Calculated properties

With transition-state theory on rev-vdW-DF2//r2SCAN+rVV10, we obtain for the reaction C8H18O3P* + H2O → OctPO3H2 + OH* at a full inhibitor layer of octylphosphonic acid (bound by OctPO3H2 → PC8H18O3* + ½ H2; 5.7 per nm²) on bare Ru(0001) (1.57 nm² cell, gas at 10 Pa) (remark: r2SCAN+rVV10 missed its lab check on layers' densities and losses; a higher saddle may lie on the way; other bonds change too) a log10 kr (reverse reaction, kr in s⁻¹) at 250 °C of 12.2 and a log10 of the reaction probability at 250 °C of -26.8.

Calculations on the reaction [C4H9S]* + HfCl4 → Cl* + [C4H9S]HfCl3 at a full inhibitor layer of butanethiol (bound by BuSH → C4H9S* + ½ H2; 5.6 per nm²) on bare Cu(110) surface (supercell area of 1.08 nm²) with r2SCAN+rVV10 (remark: not checked against measurements) yield a ΔE_rxn (separated reactants → separated products) of 0.94 eV.

With transition-state theory on HSE06-D3(BJ)//r2SCAN+rVV10, we obtain for the reaction Mo(PhEt)2 → Mo(PhEt)* + PhEt (Mo(PhEt)2 = bis(ethylbenzene)molybdenum) on amorphous InGaZnO4 with 6.9 OH per nm² (1.16 nm² cell, gas at 10 Pa) (remark: r2SCAN+rVV10 missed its lab check on sticking probabilities; a lower path may exist; crowded by its periodic images; one patch of a glass that a learned potential made; the slab has a lower form) a log10 kr (reverse reaction, kr in s⁻¹) at 250 °C of 1.5 and a log10 of the reaction probability at 250 °C of -10.6.

Calculations on the reaction Ru(CO)3(tmm·H)* + H2 → Ru(CO)2(tmm·H)(H2)* + CO on amorphous MoO3 with 4.1 OH per nm² (a model of molybdenum's native oxide), carrying the product of O-H* + Ru(tmm)(CO)3 → O-Ru(CO)3(tmm·H)* (10 Pa gas pressure, 1.46 nm² cell) with transition-state theory on rev-vdW-DF2//r2SCAN+rVV10 (remark: not checked against measurements; one patch of a glass that a learned potential made; with estimated vibrations) yield a kB T² d ln k_des/dT for the gaseous product at 250 °C of 0.19 eV and a lg(k_des/s⁻¹) for gaseous product desorption, T = 250 °C of 11.8.

Calculations on the reaction Ru(C6H6)(chd·H)* + H2 → Ru(chd·H)(H2)* + C6H6 (with the co-reactant's H-H bond parted) on amorphous HfO2 with 6.7 OH per nm², carrying the product of O-H* + Ru(C6H6)(chd) → O-Ru(C6H6)(chd·H)* (1.19 nm² cell) with HSE06-D3(BJ)//r2SCAN+rVV10 (remark: not checked against measurements; a structure isn't fully relaxed; one patch of a glass that a learned potential made) yield a reaction energy to the adsorbed products, relative to the separated reactants of -0.71 eV, a ΔE_rxn (separated reactants → separated products) of 0.27 eV and a desorption energy E_des of the gas-phase product of 0.98 eV.

Calculations on bis(ethylbenzene)molybdenum adsorbed on a full inhibitor layer of butanethiol (bound by BuSH → C4H9S* + ½ H2; 6.1 per nm²) on bare W(110) surface (supercell area of 1.48 nm²) with r2SCAN+rVV10 yield a shortest distance from the molecule's H to an inhibitor's C of 2.63 Å, a Δz of the precursor's Mo from the undisturbed layer's top heavy atom, positive above it of 4.0 Å and a sum of the Bader net atomic charges over the adsorbed molecule of 0.01 e.

With transition-state theory on HSE06-D3(BJ)//r2SCAN+rVV10, we obtain for the reaction O-H* + AlMe2(OiPr) → O-AlMe2* + iPrOH (AlMe2(OiPr) = isopropoxodimethylaluminium) at a full inhibitor layer of aniline (bound by aniline + OH* → C6H6N* + H2O; 4.5 per nm²), less one molecule per cell, on amorphous Al2O3 with 7.2 OH/nm² (10 Pa gas pressure, 1.11 nm² cell) (remark: not checked against measurements; from a constrained structure, not a true saddle; one patch of a glass that a learned potential made; the slab has a lower form; the top may be a constrained point on the way into the layer; with estimated vibrations) a log10 of the surface reaction rate constant relative to the adsorbed state, k in s⁻¹, T = 250 °C of 1.1.

Calculations on the reaction C7H5O2* + H* → PhCOOH at a full inhibitor layer of benzoic acid (bound by PhCOOH + OH* → C7H5O2* + H2O; 3.4 per nm²) on amorphous SiO2 with 4.1 OH/nm² (supercell area of 1.45 nm²) with transition-state theory on rev-vdW-DF2//r2SCAN+rVV10 (remark: r2SCAN+rVV10 missed its lab check on layers' densities and losses; an unconfirmed saddle; one patch of a glass that a learned potential made; the loss may only thin the layer; the slab has a lower form; with estimated vibrations) yield a base-10 logarithm of the per-site net rate in s⁻¹ at 150 °C, assuming no competing reactions of 1.5, a base-10 logarithm of the per-site net rate in s⁻¹ at 250 °C, assuming no competing reactions of 4.8, a base-10 logarithm of the per-site net rate in s⁻¹ at 350 °C, assuming no competing reactions of 6.7 and a base-10 logarithm of the per-site net rate in s⁻¹ at 450 °C, assuming no competing reactions of 7.9.

With optB88-vdW//r2SCAN+rVV10, we obtain for the reaction AlH3(NMe3) → AlH3* + NMe3* (AlH3(NMe3) = trihydrido(trimethylamine)aluminium) at a full inhibitor layer of aniline (bound by aniline → C6H6N* + ½ H2; 4.5 per nm²) on TiN (100), bare (supercell area of 1.78 nm²) (remark: not checked against measurements; a higher saddle may lie on the way; from a constrained structure, not a true saddle; its electronic state is in doubt; the inhibitors move aside, over an unknown barrier) an energy barrier with respect to the adsorbed state of 2.67 eV.

With transition-state theory on HSE06-D3(BJ)//r2SCAN+rVV10 (no better than guessing on published processes), we obtain for the initial uptake of tricarbonyl(trimethylenemethane)ruthenium with no inhibitor on Si(100)-(2×1), with one Cl on each dimer atom versus amorphous SiO2 with 4.1 OH per nm² (precursor at 10 Pa) (remark: r2SCAN+rVV10 missed its lab check on sticking probabilities; first steps on ideal surfaces, not a film's selectivity; one patch of a glass that a learned potential made; the reference surface relaxed to a lower form; the slab has a lower form; this approach missed its lab check on selectivity) a log10 uptake rate ratio (Cl-terminated Si/SiO2) at 150 °C of -15.3.

Calculations on butanethiol adsorbed on distorted cubic TaN(100), bare (supercell area of 1.54 nm²) with transition-state theory on optB88-vdW//r2SCAN+rVV10 (remark: not checked against measurements; a structure isn't fully relaxed; its electronic state is in doubt; the ideal slab's distortion is peculiar to this cell) yield an Arrhenius activation energy of molecular desorption at 250 °C of 1.24 eV, a decadic logarithm of the molecular desorption rate constant in s⁻¹ at 150 °C of 3.1, a decadic logarithm of the molecular desorption rate constant in s⁻¹ at 250 °C of 5.9, a decadic logarithm of the molecular desorption rate constant in s⁻¹ at 350 °C of 7.8 and a decadic logarithm of the molecular desorption rate constant in s⁻¹ at 450 °C of 9.2.

With transition-state theory on r2SCAN+rVV10, we obtain for the reaction MoO2Cl2 → MoO2Cl* + Cl* on Ge(100)-(2×1):H with one H per dimer atom (10 Pa gas pressure, 1.28 nm² cell) (remark: this method missed its lab check on sticking probabilities; a lower path may exist; with estimated vibrations) a lg(A/s⁻¹) for the forward reaction of the adsorbed reactant, T = 250 °C of 12.2 and a log10 of the surface reaction rate constant relative to the adsorbed state, k in s⁻¹, T = 250 °C of -4.5.